zinc-blende SnGe, Sb_Sn center, 1 in 16 | optB88-vdW (remark: doubtful) | D(E) averaged from about 0.4 eV below to about 0.4 eV above EF 0.128 states/eV per atom
4H-SiC, neutral C_Si center (site 1 of 2), 32-atom cell | DFT (PBE) | mean outward NN displacement Δr around the defect -0.180 angstrom | maximum host-atom displacement 0.205 angstrom
Au₂As₂P (C2/m) | PET-OMat-S (machine-learned potential) | E_form 0.0 eV atom⁻¹
Ca₂CuO₂Cl₂ (100) surface (I4/mmm), 5.7 Å film | MACE-MPA-0 (machine-learned potential) | surface energy σ 0.9 J/m^2
LiAuAsCl (010) surface (Pmmn), 7.1 Å film | DFT (PBE) (remark: doubtful) | D(E) averaged from about 0.2 eV below to about 0.2 eV above EF 0.287 states/eV per atom
NaBiSSe (112̄0) surface (R3m), 6.1 Å film | AM05 | E_vac − E_VBM 4.4 eV
AlNO₄ (100) surface (I4̄), 6.9 Å film | PBE0@PBE | E_vac − E_CBM 3.6 eV
W₂MoTe₃Se₃, isolated sheet | DFT (PBE) | calculated energy gap 1.2 eV
Fe₃Ir₄In (Pmmm) | DFT (PBEsol) | D(E) averaged from about 0.4 eV below to about 0.4 eV above EF 0.983 states/eV per atom | spin polarization ratio near the Fermi energy -29.98 % | max. atomic spin moment ms 3.065 Bohr magnetons
TiNb2N3 (P21/m), Bi substituting for Ti, 1 in 4 | DFT (PBEsol) | D(E) averaged from about 0.4 eV below to about 0.4 eV above EF 0.345 states/eV per atom
SnSi₃ (010) surface (Fmm2), 4.8 Å film, hydrogen-capped | RPBE | E_vac − E_VBM 4.9 eV
MgZnSSe (P3m1) | HSE06@PBE | calculated lowest direct bandgap 2.598 eV